First-principles data

180° ferroelectric domain wall lying in the (31-40) plane of wurtzite ZnO, stepped IDB* (a kink each 3½ cells), propagating through movement of those kinks, under -2% c-plane biaxial strain; r²SCAN+rVV10; Zn mean bond length (domain interior): 1.954 Å; d_mean(Zn) at the domain wall: 1.951 Å; Zn mean bond length (moving domain wall, transition state): 1.948 Å
the reaction AlH* → Al* + H* on Co(0001); harmonic transition-state theory on RPBE//rev-vdW-DF2 (remark: the saddle is mainly another motion than the bond's breaking); log10 k_f(200 °C) in s⁻¹: 4.9; log10 k_f(300 °C) in s⁻¹: 6.3; log10 k_f(400 °C) in s⁻¹: 7.2; common logarithm of the rate constant of the back reaction in s⁻¹ per site, at 300 °C and unit coverages: 7.6
amorphous SiO2 with an orthorhombic Hf0.5Zr0.5O2(100) overlayer, O atom (bonded to 1 Si at 1.61 Å, 1 Zr at 2.07 Å and 1 Hf at 2.46 Å; 0.5 Å from the defect's centre; 0.1 Å into the orthorhombic Hf0.5Zr0.5O2 from the interface) at an O vacancy (charge +2; 0.3 Å into the orthorhombic Hf0.5Zr0.5O2 from the interface) in a stack; HSE06 ΔSCF (remark: atoms' shifts narrowly missed their lab check; one small model of the interface; the alloy is an ordered stand-in; includes a wider rearrangement of the stack; atoms move off their sites; the defect has rebonded away from its first site; not converged with the cell's size); core-level O 1s binding-energy shift (relative to the mean line inside the orthorhombic Hf0.5Zr0.5O2 without the defect): 1.66 eV
gaseous C2F3I, name: trifluoroiodoethylene; ωB97M-V//ωB97X-D3(BJ); I 5p character of the excess-electron orbital in the relaxed anion: 51 %; C 2p character of the excess-electron orbital in the relaxed anion: 22 %; C 2s character of the excess-electron orbital in the relaxed anion: 15 %; F 2p character of the excess-electron orbital in the relaxed anion: 6 %; fraction of the relaxed anion's excess-electron orbital outside the occupied free-atom shells: 5 %; rms radius of the added electron's orbital at the anion equilibrium geometry: 2.0 Å
methylated a-SiO2 slab modeling SiOCH, bearing 2.8 Si-CH3 groups and 1.4 OH groups per nm², reaction [C2H3O2]* + Ru(tmm)(CO)3 → [C2H3O2]Ru(tmm)(CO)2* + CO (Ru(tmm)(CO)3 = tricarbonyl(trimethylenemethane)ruthenium) at a full inhibitor layer of acetic acid (bound by AcOH + OH* → C2H3O2* + H2O; 0.7 per nm²), surface cell area 1.45 nm², p = 10 Pa; transition-state theory on ωB97M-V//r²SCAN+rVV10 (remark: not checked against measurements; an unconfirmed saddle; one patch of a glass that a learned potential made; the slab may have a lower form; with estimated vibrations); log10 of the rate constant from the adsorbed state in s⁻¹ at 250 °C: -5.3
diamond cubic Si [Fd-3m], W on Si's site, neutral, 2 unpaired electrons, 1e20 defects/cm³; HSE06 (partly with r²SCAN force constants) + T-matrix and Boltzmann transport (remark: the same calculation in r2SCAN missed its lab check; leaves out scattering by the defect's spin or reorientation; from a small supercell, whose images affect the defect strongly); mean phonon scattering rate at 1 THz due solely to defect-induced IFC changes: 0.12 ns⁻¹; mean phonon scattering rate at 1.5 THz due solely to defect-induced IFC changes: 0.63 ns⁻¹; mean phonon scattering rate at 2 THz due solely to defect-induced IFC changes: 2.2 ns⁻¹; mean phonon scattering rate at 3 THz due solely to defect-induced IFC changes: 23 ns⁻¹; mean phonon scattering rate at 4 THz due solely to defect-induced IFC changes: 160 ns⁻¹; mean phonon scattering rate at 6 THz due solely to defect-induced IFC changes: 90 ns⁻¹
polar orthorhombic (Pca21) Hf0.5Zr0.5O2 with Ga on 6.25% of the cation sites and Ta on 6.25% of the cation sites, stress-free, one quasi-random Hf14Zr14Ga2Ta2O64 cell, single domain, axis 1 the long one and 3 along the polarization as counted from fluorite; GGA-PBEsol (remark: not checked against measurements); piezoelectric stress coefficient e33: -1.57 C/m2; piezoelectric stress coefficient e31: -2.16 C/m2; piezoelectric stress coefficient e32: -1.73 C/m2; piezoelectric stress coefficient e15: -0.34 C/m2; piezoelectric stress coefficient e24: 0.81 C/m2
one N atom replacing one O atom in a-Ga2O3, Ga–O bond distances of 1.79, 1.86 and 1.98 Å at this oxygen site before the defect is introduced; r²SCAN (remark: a learned potential made the glass; not checked against measurements, and a related check on crystals missed; a single hole may be bound too weakly; one site in one model); (+/0) CTL below the CBM: 2.08 eV; (0/-) CTL below the CBM: 0.96 eV; (+/0) CTL above the VBM: 0.21 eV; (0/-) CTL above the VBM: 1.34 eV
otherwise clean Si(001)-2×1 with rebonded SB steps, reaction H* + H* → H2(g) (recombinative desorption) at the two atoms of the upper terrace's last dimer (Si-H and Ge-H), 4.73 nm² cell; RPBE//r²SCAN+rVV10 (remark: not checked against measurements; a structure isn't fully relaxed; includes a rearrangement after desorption; its electronic state is in doubt; other bonds change too; the steps were kept buckled, though a level form with spins is lower in some methods); product desorption energy: -0.24 eV
amorphous In-Ga-Zn-O (In:Ga:Zn = 1:3:2), O atom (bonded to 1 In, 1 Ga and 1 Zn; 2.80 Å from the defect) at an O vacancy holding two H (charge +2; as one H on metal and a hydroxyl; the missing O was bonded to 2 In, 1 Ga and 1 Zn; nearest metals Ga at 1.7 Å, In at 2.2 Å, Zn at 2.6 Å, In at 2.7 Å and Ga at 3.7 Å); r²SCAN (remark: not checked against measurements; a learned potential made the glass; without the cell's charged background, about 0.2 eV higher per unit of positive charge; with the core hole its sign may differ); initial-state O 1s core-level shift (CLS) from the mean O binding energy in the defect-free film: 0.40 eV; initial-state contribution to the O 1s binding energy shift, referenced to the same atom with no defect present: 0.56 eV
TaAs [I41md], free-standing 1.24 nm diameter [100] nanowire, 24 atoms per repeat, as Ta12As12, 300 K, current along the wire; RPBE on rescaled r²SCAN geometries (remark: not checked against measurements; partly reconstructed from the ideal cut; its moments gain little, and may vanish with more k-points); ballistic conductance at -0.2 eV relative to the Fermi level: 2.21 G₀; ballistic conductance at -0.1 eV relative to the Fermi level: 2.69 G₀; ballistic conductance at +0.1 eV relative to the Fermi level: 2.61 G₀; ballistic conductance at +0.2 eV relative to the Fermi level: 4.54 G₀
the gas-phase dissociative electron attachment e⁻ + Si(iPr)Cl2 → SiCl2 + iPr⁻; CCSD(T)//ωB97X-D3(BJ) (remark: not checked against measurements); thermodynamic energy threshold E_thr at 0 K: 1.99 eV